DFT results

Within r²SCAN, S3SeTe4Zr4 (space group P3m1, No. 156) is found to have a DOS within ~0.4 eV of EF of 0.177 states/eV per atom.
Within PBEsol, Ta3CN2 (space group Amm2) is found to have a DOS within ~0.4 eV of EF of 0.226 states/eV per atom.
Within PBE, NiSi (space group Pnma, No. 62) (lattice parameters set to TiSi values) is found to have a DOS within ~0.4 eV of EF of 0.603 states/eV per atom.
BiC2V (space group P3m1, No. 156) was studied in r²SCAN, where its DOS within ~0.4 eV of EF equals 0.379 states/eV per atom.
MoTaTe4 (space group P-3m1, No. 164) was studied in LDA (remark: doubtful), where its DOS within ~0.4 eV of EF equals 0.436 states/eV per atom.
Within LDA, AlBiGaInSb4 (space group Aem2, No. 39) is found to have a DOS within ~0.4 eV of EF of 0.268 states/eV per atom.
N6Nb5 (space group P6_3/mcm, No. 193) was studied in PBE, where its DOS within ~0.4 eV of EF equals 0.281 states/eV per atom.
NaNbOH3 (space group P-1) (at 3 GPa) was studied in PBEsol, where its DOS within ~0.4 eV of EF equals 0.172 states/eV per atom.
Within PBEsol, SSeSn4Te6 (space group P3m1, No. 156) is found to have a DOS within ~0.4 eV of EF of 0.548 states/eV per atom.
Within PBEsol, TaVO4 (space group Pmmm) is found to have a DOS within ~0.4 eV of EF of 0.487 states/eV per atom, a spin polarization near the Fermi level of 70.53 % and a highest spin moment of any atom of 1.598 μ_B.
Within LDA, ZrTi5N6 (space group C2/m) is found to have a DOS within ~0.4 eV of EF of 0.409 states/eV per atom.
RhMnS4 (space group P21/c) was studied in LDA (remark: doubtful), where its DOS within ~0.4 eV of EF equals 0.181 states/eV per atom.
Within PBE, NbTi2W3N6 (space group P3m1) (at 7.5 GPa) is found to have a DOS within ~0.4 eV of EF of 0.398 states/eV per atom.
S2W (space group Pa-3, No. 205) (at 1 gigapascals) was studied in LAK, where its DOS within ~0.4 eV of EF equals 1.006 states/eV per atom.
B7P8Sb (space group P-6m2, No. 187) was studied in vdW-DF-cx, where its DOS within ~0.4 eV of EF equals 0.195 states/eV per atom.
Within PBEsol, Bi3Pt2Sb (space group P2_1, No. 4) is found to have a DOS within ~0.4 eV of EF of 0.326 states/eV per atom.